- cubic K₂LiAlH₆, biaxial ε_∥ = +0.8%, (001) plane: WC volume per atom 11.6 A^3/atom
- CuScTe₂ (space group R3m): r²SCAN E_f -0.72 eV per atom